Simulation summary

cesium rubidium palladium hydride CsRbPdH4 [I-4m2] by SevenNet-l3i5 (machine-learned potential) => Voigt–Reuss–Hill shear modulus 4.31 GPa, polycrystalline Young's modulus (Hill) 11.42 GPa, maximum phonon frequency at Γ (simulation cell) 1891 1/cm, excess enthalpy over a mechanical mixture of I4/mmm Rb2PdH4 and I4/mmm Cs2PdH4 5.978 meV atom⁻¹, Poisson's ratio (Voigt–Reuss–Hill average) 0.325, longitudinal wave velocity of the polycrystalline aggregate 2.281 km/s
CaCuGe3Pd2Sr [P1] by PET-OMat-S (machine-learned potential) => Voigt–Reuss–Hill shear modulus 25.95 GPa, polycrystalline Young's modulus (Hill) 68.79 GPa, maximum phonon frequency at Γ (simulation cell) 230.0 1/cm, excess enthalpy over a mechanical mixture of Amm2 Ca2Pd2CuGe3 and Amm2 Sr2Pd2CuGe3 3.960 meV atom⁻¹, Poisson's ratio (Voigt–Reuss–Hill average) 0.325, longitudinal wave velocity of the polycrystalline aggregate 4.005 km/s
intermetallic Lu2Ni2Sn [P4/mbm] by PET-OMat-S (machine-learned potential) => Voigt–Reuss–Hill shear modulus 45.81 GPa, polycrystalline Young's modulus (Hill) 118.2 GPa, elastic constant C11 144.7 GPa, elastic constant C12 66.28 GPa, elastic constant C13 70.77 GPa, elastic constant C33 138.2 GPa
intermetallic Sc10CoNi [P-1] by SevenNet-0 (machine-learned potential) => Voigt–Reuss–Hill shear modulus 13.59 GPa, polycrystalline Young's modulus (Hill) 37.95 GPa, maximum phonon frequency at Γ (simulation cell) 188.5 1/cm, excess enthalpy over a mechanical mixture of C2/m Sc5Co and C2/m Sc5Ni 1.081 meV atom⁻¹, Poisson's ratio (Voigt–Reuss–Hill average) 0.396, longitudinal wave velocity of the polycrystalline aggregate 4.667 km/s
Ti3FeN [Cmcm] by PET-OMat-S (machine-learned potential) => Voigt–Reuss–Hill shear modulus 78.66 GPa, polycrystalline Young's modulus (Hill) 206.4 GPa, Poisson's ratio (Voigt–Reuss–Hill average) 0.312, longitudinal wave velocity of the polycrystalline aggregate 7.184 km/s, shear sound speed (polycrystalline) 3.754 km/s, θD^el 535.9 K
intermetallic Ca3MgIn4 [P4/mmm] by MACE-MPA-0 (machine-learned potential) => Voigt–Reuss–Hill shear modulus 16.74 GPa, polycrystalline Young's modulus (Hill) 42.74 GPa, elastic constant C11 44.30 GPa, elastic constant C12 23.02 GPa, elastic constant C13 26.95 GPa, elastic constant C33 44.62 GPa
Co7Ni [Fm-3m] by MEAM (force field) => Voigt–Reuss–Hill shear modulus 92.77 GPa, polycrystalline Young's modulus (Hill) 242.6 GPa, elastic constant C11 308.6 GPa, elastic constant C12 161.0 GPa, elastic constant C44 108.1 GPa, maximum phonon frequency at Γ (simulation cell) 275.7 1/cm
Cd4Zn6TeS3Se6 [Pm] by PET-OMat-S (machine-learned potential) => Voigt–Reuss–Hill shear modulus 21.99 GPa, polycrystalline Young's modulus (Hill) 57.70 GPa, maximum phonon frequency at Γ (simulation cell) 300.5 1/cm, excess enthalpy over a mechanical mixture of R3m Cd2Zn3S2Se3 and R3m Cd2Zn3Te2Se3 -7.253 meV atom⁻¹, Poisson's ratio (Voigt–Reuss–Hill average) 0.312, longitudinal wave velocity of the polycrystalline aggregate 4.007 km/s